Simulation summary

Q: What does LDA give for ordered AlTe0.5Se0.5 (space group #160)?
A: The formation energy is -0.50 eV/atom.

Q: What does rSCAN give for Ca4SeTe3 (space group P-4m2) (remark: doubtful: it includes the strain energy of another functional's geometry)?
A: The formation energy is -1.72 eV/atom.

Task: estimate the LDA result for Sn2Au5Ag (space group #6).
Answer: formation energy -0.08 eV/atom

Task: estimate the SevenNet-0 (machine-learned potential) result for FeSi-type RuSi.
Answer: formation energy -0.68 eV/atom
Experimentally, RuSi (phase not stated) has a formation enthalpy of -67 kJ/mol, or -0.347 eV/atom (298 K).

Q: What does LAK give for Ru3ThSi2 (space group #191) (remark: doubtful: it includes the strain energy of another functional's geometry)?
A: The formation energy is -0.78 eV/atom.

Q: What does PBEsol give for Al2CoCu (space group #123)?
A: The formation energy is -0.41 eV/atom.

Task: estimate the LDA result for InBSb2 (space group #156) (remark: doubtful: it includes the strain energy of another functional's geometry).
Answer: formation energy 0.45 eV/atom

Task: estimate the r²SCAN result for InSc6YN8 (space group #12) (remark: doubtful: it includes the strain energy of another functional's geometry).
Answer: formation energy -1.86 eV/atom

Q: What does r²SCAN give for SnFeBa2O6 (space group #123) (remark: doubtful: it includes the strain energy of another functional's geometry)?
A: The formation energy is -2.32 eV/atom.

Task: estimate the r²SCAN result for Pd4C (space group Pm-3m).
Answer: formation energy 0.23 eV/atom

Q: What does SCAN give for ordered In0.5Ga0.5AlSe3 (space group #146) (remark: doubtful: it includes the strain energy of another functional's geometry)?
A: The formation energy is -0.68 eV/atom.

Q: What does PBE give for Nb2TaC3 (space group #71)?
A: The formation energy is -0.63 eV/atom.

Q: What does RPBE give for Ru3Mn (space group #65) (remark: doubtful: it includes the strain energy of another functional's geometry)?
A: The formation energy is 0.37 eV/atom.

Q: What does PBE give for SnCdCu2O4 (space group #12)?
A: The formation energy is -1.01 eV/atom.

Task: estimate the SCAN result for GeSe (space group #194) (remark: doubtful: it includes the strain energy of another functional's geometry).
Answer: formation energy -0.09 eV/atom
When GeSe (Pnma) is measured, the formation enthalpy is -50.3 kJ/mol (298.15 K, fluorine combustion calorimetry).

Q: What does SCAN give for Ge2SSe (space group C2/m) (remark: doubtful: it includes the strain energy of another functional's geometry)?
A: The formation energy is -0.18 eV/atom.

Task: estimate the PBEsol result for rock salt ZrN.
Answer: formation energy -1.97 eV/atom
Experiment gives ZrN (Fm-3m) a formation enthalpy of -368.2 kJ/mol (cubic, 298 K).

Task: estimate the rev-vdW-DF2 result for ordered WReS1.5Te2.5 (space group #6).
Answer: formation energy -0.19 eV/atom

Q: What does PBEsol give for Pb7Si (space group #156)?
A: The formation energy is 0.40 eV/atom.

Task: estimate the MACE-MPA-0+D3(BJ) (machine-learned potential) result for NbLaO4 (space group #115).
Answer: formation energy -2.99 eV/atom

Task: estimate the r²SCAN+D3(BJ) result for ordered SnS0.5Se0.75Te0.75 (space group #156).
Answer: formation energy -0.31 eV/atom

Q: What does PBEsol give for a sheet of HfNbSe2Te2?
A: The formation energy is -0.79 eV/atom.

Task: estimate the LDA result for RuTaN2 (space group #187) (remark: doubtful: it includes the strain energy of another functional's geometry).
Answer: formation energy -0.38 eV/atom

Q: What does PBE give for ordered Cd0.8Hg0.2S (space group #82)?
A: The formation energy is -0.59 eV/atom.

Q: What does PBE give for InAu (space group #166) (remark: doubtful: it relaxed to a cell whose proportions differ from the given one's by over 8%)?
A: The formation energy is -0.10 eV/atom.
As measured, InAu (phase not stated) has a formation enthalpy of -10.8 kcal/mol (298.15 K).

Task: estimate the PBEsol result for VTaN (space group #129) (remark: doubtful: it includes the strain energy of another functional's geometry).
Answer: formation energy -0.97 eV/atom

Q: What does rev-vdW-DF2 give for MoZrCl4 (space group #10)?
A: The formation energy is -1.28 eV/atom.

Q: What does SevenNet-0 (machine-learned potential) give for GaInO3 (space group R32)?
A: The formation energy is -1.68 eV/atom.

Task: estimate the PW91 result for CdTiBi2 (space group R3m).
Answer: formation energy 0.22 eV/atom

Task: estimate the PBE+D3(BJ) result for In2W2PGe (space group #38).
Answer: formation energy 0.08 eV/atom

Q: What does RPBE give for Ta2Ti2HfN5 (space group #160) (remark: doubtful: it includes the strain energy of another functional's geometry)?
A: The formation energy is -1.20 eV/atom.

Task: estimate the PBEsol result for Pd4GeHf (space group P-6m2).
Answer: formation energy -0.54 eV/atom